Calculated properties

1. α-cristobalite SiO<sub>2</sub>(101) surface with 4.9 NH<sub>2</sub> groups per nm², reaction NH2* + aniline → NHPh* + NH3, 1.63 nm² supercell: r2SCAN+rVV10 (remark: the slab has a lower form; the surface is metastable, as it has a lower form) length of the new Si-N bond in the product 1.71 Å
2. the gas-phase dissociative ionization e⁻ + WF → W⁺ + F + 2 e⁻: PBE0-D3(BJ)//ωB97X-D3(BJ) (remark: not checked against measurements; includes a large, rough spin-orbit shift) 0 K thermochemical limit for the reaction 13.07 eV
3. Ga–P bond cleavage in Ga(OH)<sub>2</sub>(H<sub>2</sub>O)-PH<sub>2</sub> (a cluster model of GaP) by HF in aqueous solution, microsolvated by 3 extra waters, 1 mol/L etchant, metal binds the entering ligand first: LC-ωPBE-D3(BJ)/SMD//B3LYP-D4 (remark: this method missed its lab check; the change with temperature is unreliable; the metal has fewer neighbors than in many solids, so may react far more easily than its film; the metal may hold too few waters; ωB97M-V's barriers on metals are below measured ones) log10(k<sub>Eyring</sub>/s⁻¹) per bond at 80 °C with 1 mol/L etchant 3.4
4. freestanding (110)-oriented rutile GeO<sub>2</sub> (P42/mnm) film 4 cation layers thick, pristine surfaces, 2D lattice optimized, areas of the initial as-cut cell: LDA on r2SCAN+rVV10 geometries (remark: not checked against measurements) surface energy γ (mean of both faces) 1.23 J/m^2, relative energy with respect to the bulk rutile phase (P42/mnm) 342.5 meV per cation, magnitude of the vacuum-level offset between the two faces 0.00 eV
5. TMA on the clean Rh(111) surface, associative (non-dissociative) adsorption at 1.01 nm⁻²: rev-vdW-DF2 (remark: the same calculation in r2SCAN+rVV10 missed its lab check) ΔE<sub>ads</sub> relative to ½ Al2(CH3)6(g) -1.79 eV
6. interstitial Mo inside the layer in free-standing monolayer MoS2 (2H) under 2% biaxial compression: rev-vdW-DF2 (remark: the same atoms are lower as another defect; not checked against measurements) binding energy of the free neutral atom to the sheet (positive if bound) 1.82 eV
7. a-Al<sub>2</sub>O<sub>3</sub> (7.2 OH/nm²), iodoethane adsorbed, 1.11 nm² supercell: transition-state theory on ωB97M-V//r2SCAN+rVV10 (remark: not checked against measurements; one patch of a glass that a learned potential made; the slab has a lower form) activation energy for molecular desorption from the Arrhenius equation at 250 °C 0.60 eV, log10[k<sub>des</sub>,mol (s⁻¹)] at 150 °C 9.3, log10[k<sub>des</sub>,mol (s⁻¹)] at 250 °C 10.7, log10[k<sub>des</sub>,mol (s⁻¹)] at 350 °C 11.6, log10[k<sub>des</sub>,mol (s⁻¹)] at 450 °C 12.2
8. P21/c monoclinic phase of HfO<sub>2</sub> with N dopants at 9.38% of anion sites and charge-neutralizing O vacancies at 4.69% of sites, Hf<sub>32</sub>O<sub>55</sub>N<sub>6</sub> supercell, cell shape and volume relaxed to zero stress: HSE06 on r2SCAN+rVV10 geometries (remark: not checked against measurements) HOMO energy relative to the polar Pca2_1 phase, anion-aligned -0.01 eV, lowest unoccupied level relative to that of the polar Pca21 phase, aligned at the anions -0.14 eV
9. the reaction CH3CCH2* → CH3CCH* + H* on Si-terminated C49-TiSi2(021) (axes a < c < b): RPBE//rev-vdW-DF2 forward barrier E<sub>a</sub>,fwd, referenced to the adsorbed reactant 0.68 eV
10. antiperovskite AlCY<sub>3</sub>, r2SCAN lattice parameters and atomic positions: r2SCAN + SOC (remark: its Fermi surface is small, so slight doping could change this greatly) ballistic-limit conductance per cross-sectional area, current crossing the (001) plane 0.0360 ×10¹⁵ S/m², ballistic-limit conductance per cross-sectional area, current crossing the (110) plane 0.0331 ×10¹⁵ S/m², ballistic-limit conductance per cross-sectional area, current crossing the (111) plane 0.0335 ×10¹⁵ S/m²
11. zinc-blende Ge<sub>0.5</sub>Si<sub>0.5</sub>, Br substitutional on Ge, modeled as ordered, charge state q = +1, no phonon scattering by electrons or holes: HSE06 (partly with r2SCAN force constants) + T-matrix and Boltzmann transport (remark: the same calculation in r2SCAN missed its lab check on dopants that give free carriers; rough, as its electronic state depends on the k-points; the real, disordered material conducts heat much less well; rough, as an atom is too loosely held to be harmonic) critical defect concentration for a 10% drop in κ<sub>L</sub> at 300 K 8.9e+17 cm^-3, critical defect concentration for a 50% drop in κ<sub>L</sub> at 300 K 2e+19 cm^-3
12. acid-hydrolytic rupture of the Si–N linkage of Si(OH)<sub>3</sub>-NH<sub>2</sub> (a molecular model of silicon nitride) by H<sub>3</sub>O⁺ in aqueous media, 1 further explicit water, etchant at 1 mol/L, associative path: LC-ωPBE-D3(BJ)/SMD//B3LYP-D4 (remark: this method missed its lab check; the change with temperature is unreliable; with so few waters the separated reactants lie too high, so the etchant seems too reactive; ωB97M-V's Si-N barriers are far below those from measured etch rates) log10(k<sub>Eyring</sub>/s⁻¹) per bond at 80 °C with 1 mol/L etchant 7.0, log10(k<sub>Eyring</sub>/s⁻¹) per bond at 160 °C with 1 mol/L etchant 8.3
13. InGaZnO4 [P2/m], Re on Ga's site, with its cations ordered, in its lowest form at each charge: HSE06 (remark: the supercell may bias an open shell's anisotropy; not checked against measurements) ΔE<sub>f</sub> (q = +2, E<sub>F</sub> = E<sub>VBM</sub>) at a hydrostatic volume change ΔV/V<sub>0</sub> = -1.5% 179 meV, ΔE<sub>f</sub> (q = +2, E<sub>F</sub> = E<sub>VBM</sub>) at a hydrostatic volume change ΔV/V<sub>0</sub> = +1.5% -171 meV, E<sub>form</sub>(ε<sub>biax</sub> = -2%) − E<sub>form</sub>(ε<sub>biax</sub> = 0), (001) plane, q = +2, E<sub>F</sub> = E<sub>V</sub> -125 meV, E<sub>form</sub>(ε<sub>biax</sub> = +2%) − E<sub>form</sub>(ε<sub>biax</sub> = 0), (001) plane, q = +2, E<sub>F</sub> = E<sub>V</sub> 115 meV, change in defect formation energy at -1% strain under uniaxial stress along [100], charge state +2, Fermi level at the VBM -2 meV, change in defect formation energy at +1% strain under uniaxial stress along [100], charge state +2, Fermi level at the VBM -1 meV
14. missing W atom in an unsupported single layer of 2H-WSe<sub>2</sub> under an in-plane biaxial tensile strain of 2%: dielectric-dependent range-separated hybrid r2SCAN (remark: such values missed their lab check) E(-/2-) - E<sub>VBM</sub> 2.17 eV, E<sub>CBM</sub> - E(-/2-) 0.12 eV, ε(-1/-2) − E<sub>vac</sub> -3.68 eV
15. zircon-type HfO<sub>4</sub>Si, O monovacancy, charge +1, spin 1/2, about Cs symmetry, nucleus: Hf with 7 O at 2.06 to 2.22 Å, 3.12 Å from the atom with the most spin: r2SCAN on HSE06 geometries (remark: this charge is never the stable one) atomic spin population (Voronoi partitioning) 0.036 electrons
16. HF/β-Ga<sub>2</sub>O<sub>3</sub>(010) (reconstructed, initially bare, HF coverage 5.1 nm⁻²), removal of one surface atom as H2O(g), 1.37 nm² surface cell: r2SCAN+rVV10 (remark: not checked against measurements; a rebuilt layer, which a real surface needn't reach; an upper bound) energy of removal at the most favourable site found, using surface ligands where any are needed 2.78 eV
17. CH2C(C)CH adsorbed on Ru(10-11): rev-vdW-DF2 shortest interfacial C–Ru bond, adsorbate C to surface Ru 2.06 Å, longest carbon-carbon bond length in the adsorbate 1.50 Å, r<sub>max</sub>(C–H), adsorbate-internal bonds 1.10 Å
18. bare cubic TaN(100), distorted, C atom (bonded to 3 H and Si, and to Ta of the surface) of intact adsorbed SiMe2(NMe2)2, coverage 0.65 per nm²: PBEsol ΔSCF on r2SCAN+rVV10 geometries (remark: not checked against measurements; the thin slab distorts; the surface is metastable, as it has a lower form; partly dissociated, with a bond stretched by over 18%; the slab is probably too thin, so it may be 0.4 eV off) C 1s core-level shift (CLS) referenced to C with 3 H and one Si as neighbors in the free SiMe2(NMe2)2 molecule, with the adsorbate-free substrate's work function added -0.93 eV
19. Y-Nb co-doped m-HfO<sub>2</sub> (P21/c), 12.5 cat% Y and 12.5 cat% Nb, unstressed, disorder represented by a single Hf<sub>24</sub>Y<sub>4</sub>Nb<sub>4</sub>O<sub>64</sub> quasirandom cell: r2SCAN+rVV10 effective coordination number of Y 6.7, d<sub>mean</sub>(Y), bond length 2.242 Å, effective coordination number of Hf 6.7, d<sub>mean</sub>(Hf), bond length 2.128 Å, effective coordination number of Nb 6.4, d<sub>mean</sub>(Nb), bond length 2.041 Å
20. Si<sub>2</sub>W [I4/mmm], random distribution of W on the Si sublattice, 5.8 defects per 100 lattice sites, i.e. 9% of the Si sublattice, static lattice, directionally averaged: PBEsol + Kubo-Greenwood (remark: not checked against measurements; the true value may be far higher, owing to localization; the host has few or slow carriers, so it may be off severalfold; spin-orbit coupling, which is left out, would probably raise it) residual electrical resistivity 331 μΩ-cm, ρ<sub>res</sub>/c (c = defect concentration) 57 μΩ cm per % of sites
21. hexagonal MoSi<sub>2</sub>(10-11) slab with a layer of H adatoms on its Si-terminated surface, surface cell area 1.07 nm²: RPBE//rev-vdW-DF2 (remark: not checked against measurements; the surface itself rearranges) ΔE<sub>f</sub> per adsorbate at 23.4 nm^-2 vs. H<sub>2</sub>(g), mean 0.07 eV
22. polar orthorhombic ZrO<sub>2</sub> (space group Pca2₁), (011) film, equibiaxial strain 0%, single domain, long axis labelled 1, polarization axis labelled 3 with its sense taken from the fluorite parent: r2SCAN+rVV10 (remark: not checked against measurements) effective d<sub>33</sub> of a film clamped by its substrate, along the film normal -2.15 pm/V
23. amorphous In-Ga-Zn oxide (In:Ga:Zn = 5:1:3), In atom (bonded to 6 O; 3.90 Å from the defect) at interstitial H (charge +1; as a hydroxyl; nearest metals Zn at 2.4 Å, In at 2.7 Å, Ga at 2.8 Å, In at 2.8 Å and Zn at 3.0 Å): LAK on r2SCAN geometries (remark: such values missed their lab check, which had only other elements; a learned potential made the glass) ¹¹⁵In quadrupolar coupling constant C_Q -135 MHz
24. gas-phase dissociation SnMe3(CH2tBu)⁺ → SnMe2(CH2tBu)⁺ + CH3: ωB97M-V//ωB97X-D3(BJ) (remark: not checked against measurements) dissociation energy (T = 0 K) 0.90 eV
25. aqueous-phase attack of the HF<sub>2</sub>⁻ ion that cleaves the Si–N bond of Si(NH<sub>2</sub>)<sub>2</sub>(OH)-NHSiH<sub>3</sub> (a cluster representing silicon nitride), extra explicit waters: 3, etchant: 1 M, mechanism: associative, path: alternative to the lowest found: ωB97M-V/C-PCM//B3LYP-D4 (remark: this method missed its lab check; ωB97M-V's Si-N barriers are far below those from measured etch rates) largest free energy barrier at 25 °C measured from the reactants or any preceding minimum 83.8 kJ/mol
26. nonpolar layered hexagonal Zn<sub>0.67</sub>Mg<sub>0.33</sub>O in which the layers are held flat, sodium substitutes for 4.17% of the cations and 2.08% of the oxygen sites are left empty to compensate, unstressed, disorder represented by a single Zn<sub>30</sub>Mg<sub>16</sub>Na<sub>2</sub>O<sub>47</sub> quasirandom cell: HSE06 on r2SCAN+rVV10 geometries (remark: not checked against measurements) highest occupied level relative to that of the wurtzite phase, aligned at the anions 0.35 eV, CBM offset from the wurtzite phase with alignment at the anions 0.03 eV
27. free pair of neutral helium and neon atoms, lowest-energy state found, ratio of the interatomic potential to the unscreened nuclear repulsion: scalar-relativistic r2SCAN (remark: this method missed its lab check on noble gases' repulsion below 80 eV) ratio of the interatomic potential to the unscreened nuclear Coulomb repulsion at 2 Å 0.000916, ratio of the interatomic potential to the unscreened nuclear Coulomb repulsion at 2.2 Å 0.000393, ratio of the interatomic potential to the unscreened nuclear Coulomb repulsion at 2.4 Å 0.000162
28. amorphous Ga-Zn oxide (Ga:Zn = 1:5), O atom (neighbours Ga at 1.91 Å (which has 4 O), Zn at 1.92 Å (4 O), Zn at 1.97 Å (3 O), Zn at 2.06 Å (3 O); 2.77 Å from the defect) at an O vacancy (charge 0; the missing O was bonded to 4 Zn; nearest metals Zn at 1.6 Å, Zn at 1.7 Å, Zn at 1.7 Å, Zn at 1.9 Å and Zn at 3.7 Å): r²SCAN (remark: such values missed their lab check; a learned potential made the glass) ¹⁷O NMR quadrupolar coupling parameter C_Q -3.61 MHz, EFG asymmetry parameter η 0.53
29. gaseous NbF5(AsH3), name: (arsine)pentafluoroniobium: ωB97M-V without VV10//ωB97X-D3(BJ) permanent electric dipole moment 3.73 D
30. gas-phase dissociation i-C3F7CN⁺ (much stretched) → CF3CF(CF2)CN + F⁺, parent molecule: heptafluoroisobutyronitrile: ωB97M-V//ωB97X-D3(BJ) (remark: not checked against measurements; DFT may falsely share the charge between the ion's pieces) dissociation energy (T = 0 K) 10.40 eV
31. gas-phase dissociation PdH(acac)⁺ (rearranged) → Pd(acac)⁺ + H, acac: acetylacetonato: ωB97M-V//ωB97X-D3(BJ) (remark: not checked against measurements) dissociation energy (T = 0 K) 3.36 eV
32. gas-phase reaction SiPh4 → SiPh3 + Ph: ωB97M-V//PBE0-D3(BJ) (remark: not checked against measurements) bond dissociation energy at 298 K (as an enthalpy) 431.0 kJ/mol, reaction Gibbs free energy at 298 K and 1 bar 370 kJ/mol, reaction Gibbs free energy at 500 K and 1 bar 326 kJ/mol, reaction Gibbs free energy at 700 K and 1 bar 283 kJ/mol